At the PET-OMAD-S (machine-learned potential) level, Zn₂PbSiN₄ in Pm (remark: without LO-TO splitting) shows a top zone-centre optical mode of 860 1/cm.

At the DFT (PBEsol) level, cubic CdO₂ (biaxially strained by -1.2% in the (110) plane) (remark: without LO-TO splitting) shows a top zone-centre optical mode of 867 1/cm.